Hf0.5Zr0.5O2:(Ba,Ta) in the polar Pca2₁ phase, on 6.25% and 12.5% of cation sites respectively (stress-free, single Hf13Zr13Ta4Ba2O64 special quasirandom structure, collective polarization reversal through the Pbcm intermediate with oxygen crossing the cation planes) was studied in PBEsol (remark: the same calculation in r2SCAN+rVV10 missed its lab check; real films switch at far lower fields), where its intrinsic Ec from the steepest slope of the path (forward) equals 13.8 MV/cm and its Ec (intrinsic, max. path slope, backward) equals 15.8 MV/cm.

Within DD-PBE0 on HSE06 geometries, Ga on Si's site next to interstitial Cu in α-quartz SiO2 [P3221] (charge +1, spin 1/2, about C1 symmetry, nucleus: Cu with 4 O at 1.85 to 2.37 Å, part of the defect and with the most spin) (remark: not checked against measurements) is found to have a ⁶³Cu quadrupole coupling constant CQ of 85.9 MHz.

the reaction Pt(CH2CHCH2)* + H* → Pt* + CH3CHCH2* on Pt(111) was studied in optB88-vdW//rev-vdW-DF2 (remark: the same calculation in rev-vdW-DF2 missed its lab check; the saddle is only one stage's, and another may be higher; DFT didn't follow the whole path), where its activation barrier with respect to the separately adsorbed reactants equals 0.91 eV.

Within r²SCAN+rVV10, a shorted capacitor of polar (Pca21) Hf0.5Zr0.5O2 (001) between W(110) electrodes (8 cation planes thick, ordered alloy, bcc W strained to fit the film, single domain, polarization counted from cubic fluorite, with Si in place of all the outermost cations at its top interface) (remark: not checked against measurements; an interface reacted) is found to have a shift in the average of the top and bottom electron barriers on switching the polarization from down to up of -0.56 eV.